Within PET-MAD-S 1.6 (machine-learned potential), rutile titanium dioxide (+3% biaxial strain in the (100) plane) is found to have a lowest zone-centre optic mode frequency (negative when imaginary) of -197.2 cm-1.
zinc-blende gallium arsenide (+1% uniaxial strain along [110]) was studied in SevenNet-0 (machine-learned potential), where its lowest zone-centre optic mode frequency (negative when imaginary) equals 215.6 cm-1.